Compound  Symmetry  Case  Theory  Result
YInGa2O6  R32, No. 155  lattice parameters set to YInAl2O6 values  GGA-PBEsol  mean nearest-neighbour distance 1.946 Å; average Ga-site bond length (6 nearest neighbors) 1.916 Å
GaN  F-43m, No. 216  lattice parameters set to FeN values  GGA-PBEsol  mean nearest-neighbour distance 1.813 Å; average Ga-site bond length (4 nearest neighbors) 1.813 Å
In4As3N  P-43m, No. 215  lattice parameters set to In4P3N values  GGA-PBE  mean nearest-neighbour distance 2.351 Å; average As-site bond length (4 nearest neighbors) 2.577 Å
VCoSi  F-43m, No. 216  (001) plane strained biaxially by +3%, remaining dimensions unchanged  r²SCAN  mean nearest-neighbour distance 2.377 Å; shortest Si–neighbor distance in the first coordination shell 2.377 Å; longest Si bond length in the first coordination shell 2.377 Å
Hf2N2O  Cm  +4.5% shear strain between [010] and [100]  GGA-PBEsol  mean nearest-neighbour distance 2.092 Å; shortest Hf–neighbor distance in the first coordination shell 2.030 Å; longest Hf bond length in the first coordination shell 2.670 Å
HfNb2CN2  P3m1, No. 156  +2.25% [1-100]/[0001] shear strain  r²SCAN  mean nearest-neighbour distance 2.204 Å; shortest C–neighbor distance in the first coordination shell 2.210 Å; longest C bond length in the first coordination shell 2.263 Å
Nb3Se2S4  -  ultrathin sheet  GGA-PBE  mean nearest-neighbour distance 2.510 Å; out-of-plane distance between the outermost atoms 3.485 Å; unit-cell parameter a 5.867 Å; average Nb-site bond length (6 nearest neighbors) 2.528 Å
Ge5SiN8  I-4  +2% biaxial strain in the (001) plane, other dimensions held  r²SCAN  mean nearest-neighbour distance 1.824 Å; shortest N–neighbor distance in the first coordination shell 1.771 Å; longest N bond length in the first coordination shell 1.888 Å